Calculated properties

Within HISS, ordered ZrFe4Si0.5Ge1.5 (Amm2) (AFM, alternating (100) planes) is found to have a calculated energy gap of 0.00 eV.
CuNiO2 (copper nickel oxide) (Pmmm) (ε_[010] = +1%, uniaxial) was studied in HISS, where its calculated energy gap equals 0.00 eV. In experiments on CuNiO2 (phase not stated), the band gap is 2.4 eV (sol-gel film, grain size 115 nm).
Within revTPSS, ordered Hf0.5Zr0.5O2 (Cmmm) is found to have a calculated energy gap of 3.77 eV.
TiMoMgC (titanium molybdenum magnesium carbide) (P6_3mc) (keeping the TiMoInC lattice) was studied in HSE, where its calculated energy gap equals 0.00 eV.